Calculations on Cd₂AgZn [#6] with HSE06 yield a theoretical bandgap of 0.00 eV. With HSE06, we obtain for Ti₅Cr [#65] a V/N of 16.1 Å³ per atom. Calculations on Ge6SSeTe4 [P3m1] with LDA yield an enthalpy of formation of -0.12 eV/atom. Calculations on MgCd3SeSTe2 [Pm] with PBEsol yield a bulk modulus K of 46 GPa. With SevenNet-0 (machine-learned potential), we obtain for CaZn2GaSi [I-4m2] a second-order elastic constant C44 of 9.71 GPa, a ν_VRH of 0.419, a polycrystalline P-wave velocity of 4.029 km s⁻¹, a transverse acoustic velocity vT in polycrystalline form of 1.501 km s⁻¹ and a Debye temperature from elastic constants of 189.7 K. With HSE06, we obtain for Hg₄SSe₂Te [#25] an enthalpy of formation of -0.28 eV/atom. With HSE06, we obtain for La₂NiZnC [#123] a V/N of 21.2 Å³ per atom. With r²SCAN+D3(BJ), we obtain for PdTeI₂ [#11] a V/N of 30.8 Å³ per atom.